compound  system  theory  remark  result
gas-phase reaction PH2(SH) → PH + H2S  -  CCSD(T)//PBE0-D3(BJ)  not checked against measurements; the products need a change of spin  activation enthalpy at 298 K (one step) 242.5 kJ/mol
gas-phase reaction RuHBr2 → RuBr + HBr  -  ωB97M(2)//PBE0-D3(BJ)  not checked against measurements; the saddle lies below the separated products  activation enthalpy at 298 K (one step) 130.9 kJ/mol
gas-phase reaction W(OtBu)5 → W(OH)(OtBu)4 + Me2C=CH2  -  ωB97M(2)//ωB97M-V  not checked against measurements; the functionals disagree widely  activation enthalpy at 298 K (one step) 168.1 kJ/mol
gas-phase reaction Al(dmap)Cl2 → AlHCl2 + CH3N(CH3)CH2C(CH3)O  dmap: 1-dimethylamino-2-propoxide  RPBE//PBE0-D3(BJ)  the same calculation in ωB97M-V missed its lab check on main-group barriers; the saddle lies below the separated products  activation enthalpy at 298 K (one step) 217.4 kJ/mol
gas-phase reaction ZrCp2Me2 + HF → ZrCp2MeF + CH4  -  ωB97M-V//PBE0-D3(BJ)  not checked against measurements; the reactants first form a complex; the barrier from the reactants' complex may be much higher  activation enthalpy at 298 K (one step, from separated reactants) -8.7 kJ/mol; Gibbs energy of activation at 298 K and 1 bar (one step, from separated reactants) 36 kJ/mol; Gibbs energy of activation at 500 K and 1 bar (one step, from separated reactants) 67 kJ/mol; Gibbs energy of activation at 700 K and 1 bar (one step, from separated reactants) 98 kJ/mol
the gas-phase reaction Ru(C2H5)Cp(CO)2 + SiH(NH2)3 → RuHCp(CO)2 + Si(NH2)3(CH2CH3)  second reactant: a molecular model of a hydride on nitride; surface modeled: silicon nitride  PW6B95-D3(BJ)//ωB97X-D3(BJ)  not checked against measurements; part of the path wasn't followed, so the barrier may be higher  activation enthalpy at 298 K (from separated reactants, singlet path) 167.1 kJ/mol
gas-phase reaction SiH3(NiPr2) + HF → SiH2F(NiPr2) + H2  -  CCSD(T)//PBE0-D3(BJ)  not checked against measurements; the barrier from the reactants' complex may be much higher  activation enthalpy at 298 K (one step, from separated reactants) 110.4 kJ/mol
gas-phase reaction PdCp(allyl) + H2O → Pd(allyl)(OH) + CpH  -  ωB97M-V//PBE0-D3(BJ)  not checked against measurements; the saddle lies below the separated products; the barrier from the reactants' complex may be much higher  activation enthalpy at 298 K (one step, from separated reactants) 71.7 kJ/mol; Gibbs energy of activation at 298 K and 1 bar (one step, from separated reactants) 117 kJ/mol; Gibbs energy of activation at 500 K and 1 bar (one step, from separated reactants) 149 kJ/mol; Gibbs energy of activation at 700 K and 1 bar (one step, from separated reactants) 180 kJ/mol
gas-phase reaction ZnH(OSiMe3) → Zn + SiMe3(OH)  -  r2SCAN-D4//PBE0-D3(BJ)  not checked against measurements  activation enthalpy at 298 K (one step) 268.7 kJ/mol
the gas-phase reaction GaMe2(OEt) → GaMe2(OH) + C2H4  -  r2SCAN-D4//PBE0-D3(BJ)  not checked against measurements  activation enthalpy at 298 K (one step) 246.5 kJ/mol
the gas-phase reaction HfCl3(NEtMe) → HfHCl3 + MeN=CHMe  -  ωB97M-V//PBE0-D3(BJ)  not checked against measurements; the saddle lies below the separated products  activation enthalpy at 298 K (one step) 170.9 kJ/mol; Gibbs energy of activation at 298 K and 1 bar (one step) 174 kJ/mol; Gibbs energy of activation at 500 K and 1 bar (one step) 175 kJ/mol; Gibbs energy of activation at 700 K and 1 bar (one step) 175 kJ/mol
gas-phase oxidative addition Ru(PhEt) + CH3OH → RuH(CH3O)(PhEt)  PhEt: ethylbenzene  PW6B95-D3(BJ)//ωB97X-D3(BJ) (ωB97X-V for some structures)  the same calculation in ωB97M-V missed its lab check on activation energies  activation enthalpy at 298 K (from separated reactants, triplet path) 31.8 kJ/mol
ligand-exchange channel of the gas-phase RuCl4 + SiH3N(CH3)2 reaction leading to Ru(N(CH3)2)Cl3 + SiH3Cl  -  PBE0-D3(BJ)//ωB97X-D3(BJ) (ωB97X-V for some structures)  not checked against measurements; a ground state's spin is unsure  activation enthalpy at 298 K (from separated reactants, singlet path) -39.1 kJ/mol
gas-phase abstraction Rh(acac)(cod) + OH → Rh(CH3C(O)CHC(CH2)O)(cod) + H2O  acac: acetylacetonate, cod: 1,5-cyclooctadiene  PBE0-D3(BJ)//ωB97X-D3(BJ)  the same calculation in ωB97M-V missed its lab check on activation energies; part of the path wasn't followed, so the barrier may be higher  activation enthalpy at 298 K (from separated reactants, doublet path) -18.4 kJ/mol
homogeneous gas-phase protolytic reaction between AlH(CH3)2 and HI producing AlH(CH3)I and CH4  -  ωB97M-V//ωB97X-D3(BJ)  this method missed its lab check on activation energies  activation enthalpy at 298 K (from separated reactants, singlet path) 8.9 kJ/mol
gas-phase addition pathway from OsO4 + SiH4 to OsO2(SiH3O)(OH)  -  PW6B95-D3(BJ)//ωB97X-D3(BJ)  not checked against measurements  activation enthalpy at 298 K (from separated reactants, singlet path) 61.9 kJ/mol
gas-phase reaction Si(NHEt)(OMe)3 → SiH(OMe)3 + HN=CHMe  -  CCSD(T)//PBE0-D3(BJ)  not checked against measurements  activation enthalpy at 298 K (one step) 321.2 kJ/mol
gas-phase reaction NH3 + cyclo[OSiH2OSiH2] → NH2SiH2OSiH2OH  second reactant: a molecular model of a siloxane ring of two Si; surface modeled: silica  CCSD(T)//ωB97X-D3(BJ)  not checked against measurements  activation enthalpy at 298 K (from separated reactants, singlet path) 41.7 kJ/mol
gas-phase reaction AlCl2(NHMe) → AlHCl2 + HN=CH2  -  ωB97M(2)//PBE0-D3(BJ)  not checked against measurements; the saddle lies below the separated products  activation enthalpy at 298 K (one step) 172.0 kJ/mol
gas-phase reaction Rh(acac)3 + H2O → Rh(OH)(acac)2 + Hacac  acac: acetylacetonato  PBE0-D3(BJ)  not checked against measurements; the saddle lies below the separated products; a lower saddle may have been missed; the barrier from the reactants' complex may be much higher  activation enthalpy at 298 K (one step, from separated reactants) 102.9 kJ/mol; activation entropy at 298 K and 1 bar (one step, from separated reactants) -136 J/(mol K)
gas-phase silylation reaction TiF4 + Si2Cl6 → Ti(SiCl3)F3 + SiCl3F  -  PW6B95-D3(BJ)//ωB97X-D3(BJ)  not checked against measurements; a far lower saddle may exist  activation enthalpy at 298 K (from separated reactants, singlet path) 173.2 kJ/mol
the gas-phase reaction Rh(iPr-amd)(cod) + NH3 → Rh(NH2)(cod) + HiPr-amd  cod: 1,5-cyclooctadiene, iPr-amd: N,N'-diisopropylacetamidinato  ωB97M(2)//PBE0-D3(BJ)  not checked against measurements; the saddle lies below the separated products; the barrier from the reactants' complex may be much higher  activation enthalpy at 298 K (one step, from separated reactants) 12.7 kJ/mol
gas-phase reaction Al(CH3CH(CH3)O)(CH3)2 + Si(OH)(OSiH3)3 → Al(CH3CH(CH3)O)(CH3)(OH) + Si(CH3)(OSiH3)3  second reactant: a molecular model of a lone silanol; surface modeled: silica  PW6B95-D3(BJ)//ωB97X-D3(BJ)  not checked against measurements  activation enthalpy at 298 K (from separated reactants, singlet path) 10.4 kJ/mol
the gas-phase reaction HfMe4 + H2S → HfMe3(SH) + CH4  -  PBE0-D3(BJ)  not checked against measurements; the barrier from the reactants' complex may be much higher  activation enthalpy at 298 K (one step, from separated reactants) 12.2 kJ/mol; activation entropy at 298 K and 1 bar (one step, from separated reactants) -142 J/(mol K)
gas-phase reaction Ta(O)Et3 → Ta(O)HEt2 + C2H4  -  ωB97M-V  not checked against measurements; the saddle lies below the separated products  activation enthalpy at 298 K (one step) 116.4 kJ/mol; Gibbs energy of activation at 298 K and 1 bar (one step) 131 kJ/mol; Gibbs energy of activation at 500 K and 1 bar (one step) 138 kJ/mol; Gibbs energy of activation at 700 K and 1 bar (one step) 144 kJ/mol; activation entropy at 298 K and 1 bar (one step) -49 J/(mol K)
the gas-phase addition Mo((CH3)3CN)2(N(CH3)2)2 + H2 → MoH((CH3)3CNH)((CH3)3CN)(N(CH3)2)2  -  ωB97M-V//ωB97X-D3(BJ)  not checked against measurements  activation enthalpy at 298 K (from separated reactants, singlet path) 160.4 kJ/mol
gas-phase reaction Al(CH2CHCH2)(C2H5)2 → AlH(CH2CHCH2)(C2H5) + C2H4  -  rev-vdW-DF2//PBE0-D3(BJ)  the same calculation in ωB97M-V missed its lab check on main-group barriers; a bond opens before this saddle, over an unknown barrier  activation enthalpy at 298 K (one step) 116.5 kJ/mol
gas-phase abstraction Ir(EtCp)(chd) + OH → Ir(cyclo[C(CHCH3)CHCHCHCH])(chd) + H2O  chd: 1,3-cyclohexadiene  PW6B95-D3(BJ)//ωB97X-D3(BJ)  the same calculation in ωB97M-V missed its lab check on activation energies  activation enthalpy at 298 K (from separated reactants, doublet path) -25.7 kJ/mol
the gas-phase reaction MgH2 + H2O → MgH(OH) + H2  -  r2SCAN-D4//PBE0-D3(BJ)  not checked against measurements; the reactants first form a complex; the barrier from the reactants' complex may be much higher  activation enthalpy at 298 K (one step, from separated reactants) -58.5 kJ/mol
homogeneous gas-phase protolytic reaction between B(CH3)3 and HCl producing BCl(CH3)2 and CH4  -  CCSD(T)//ωB97X-D3(BJ)  the same calculation in ωB97M-V missed its lab check on activation energies  activation enthalpy at 298 K (from separated reactants, singlet path) 79.6 kJ/mol
gas-phase protolysis ScCp3 + HCOOH → Sc(HCOO)Cp2 + CpH  -  r2SCAN-D4//ωB97X-D3(BJ)  the same calculation in ωB97M-V missed its lab check on activation energies  activation enthalpy at 298 K (from separated reactants, singlet path) -73.1 kJ/mol
gas-phase reaction Ir(EtCp)(cod) + NH3 → Ir(NH2)(cod) + EtCpH  cod: 1,5-cyclooctadiene  CCSD(T)//ωB97M-V  not checked against measurements; the saddle lies below the separated products; the barrier from the reactants' complex may be much higher  activation enthalpy at 298 K (one step, from separated reactants) 142.6 kJ/mol